crystal & case & functional & remark & free-surface segregation energy from an interstitial site in bulk Mo (negative if bound) (solute left where the cleavage finds it) [eV] \\
\hline
H at the bcc Mo Σ13 (431)[-111] symmetric tilt boundary & one solute atom per 1.01 nm² & r2SCAN & not checked against measurements & -1.43 \\